Crystal & Symmetry & Method & Result \\
\hline
Nb$_{2}$V$_{3}$W$_{6}$ & C2/m & DFT-r2SCAN & average atomic basin volume of niobium from Bader analysis 15.6 Å3; average atomic basin volume of vanadium from Bader analysis 11.2 Å3; average atomic basin volume of tungsten from Bader analysis 17.7 Å3 \\
Y$_{2}$RuSnSi & C2/m & DFT-r2SCAN & average atomic basin volume of yttrium from Bader analysis 16.5 Å3; average atomic basin volume of ruthenium from Bader analysis 23.4 Å3; average atomic basin volume of tin from Bader analysis 34.5 Å3; average atomic basin volume of silicon from Bader analysis 18.4 Å3 \\
La$_{2}$Cu$_{2}$In & Pbam & DFT-r2SCAN & average atomic basin volume of lanthanum from Bader analysis 23.9 Å3; average atomic basin volume of copper from Bader analysis 20.7 Å3; average atomic basin volume of indium from Bader analysis 32.6 Å3 \\
NaCeCuCl$_{6}$ & C2/c & r2SCAN+rVV10 & average atomic basin volume of sodium from Bader analysis 9.4 Å3; average atomic basin volume of cerium from Bader analysis 18.9 Å3; average atomic basin volume of copper from Bader analysis 11.2 Å3; average atomic basin volume of chlorine from Bader analysis 31.3 Å3 \\
Mg$_{3}$WO$_{6}$ & R$\bar{3}$ & DFT-r2SCAN & average atomic basin volume of magnesium from Bader analysis 4.8 Å3; average atomic basin volume of tungsten from Bader analysis 8.4 Å3; average atomic basin volume of oxygen from Bader analysis 14.3 Å3 \\
V$_{3}$GaC$_{2}$ & P6$_{3}$/mmc & DFT-r2SCAN & average atomic basin volume of vanadium from Bader analysis 8.8 Å3; average atomic basin volume of gallium from Bader analysis 17.7 Å3; average atomic basin volume of carbon from Bader analysis 10.5 Å3 \\
ErMn$_{4}$Al$_{8}$ & I4/mmm & DFT-r2SCAN & average atomic basin volume of erbium from Bader analysis 16.0 Å3; average atomic basin volume of manganese from Bader analysis 18.5 Å3; average atomic basin volume of aluminum from Bader analysis 13.7 Å3 \\
Cu4Ag3 & C2/m & DFT-r2SCAN & average atomic basin volume of copper from Bader analysis 12.1 Å3; average atomic basin volume of silver from Bader analysis 16.6 Å3 \\